Simulation summary

We ran PET-OMat-S (machine-learned potential) on MnS (R-3m) and found that its formation enthalpy is -0.53 eV per atom. Measurements on MnS (alabandite, Fm-3m) find a formation enthalpy of -49 kcal/mol (298 K).
We ran RPBE on monoclinic NbLi6AsO8 (P2, #3) (+3% uniaxial strain along [010]) (remark: doubtful) and found that its directionally averaged hole effective mass (harmonic mean) is 2.056 m_e.
We ran DFT (PBE) on Al3PAsSb (Cm) and found that its ρ is 3.480 g/cm^3, its mean nearest-neighbor separation is 2.456 angstrom, its unit cell dimension a is 13.63 angstrom, its b-axis length is 4.110 angstrom, its cell length c is 5.811 angstrom and its β (conventional cell) is 115.2 deg.
When monoclinic Hg6Si2O7 (C2/m, #12) (+2% biaxial strain in the (010) plane) is calculated with PBE+D3(BJ), the calculated band gap is 0.99 eV.
We ran DFT (PBE) on orthorhombic HfSiO4 (Cmmm, #65) and found that its formation enthalpy is -2.97 eV per atom. Measurements on HfSiO4 (hafnon (zircon structure), I41/amd) find a formation enthalpy of -2050.6 kJ/mol (298 K, drop solution calorimetry).
We ran MACE-MPA-0 (machine-learned potential) on orthorhombic ZrCoSi2 (Pmn2_1, #31) and found that its volume is 14.1 Å³/atom.
We ran DFT (PBE) on AgPd2Sn (F-43m) and found that its density of electronic states g(E) within roughly 0.2 eV on either side of the Fermi level is 0.413 states/eV per atom and its average band velocity magnitude at E_F is 8.873 10⁵ m/s.
When monoclinic Ga3AlN4 (Cc, #9) is calculated with PBE+D3 (remark: doubtful: it includes the strain energy of another functional's geometry), the configurational energy relative to the ordered Cm structure containing 42% unlike pairs is -0.960 meV atom⁻¹.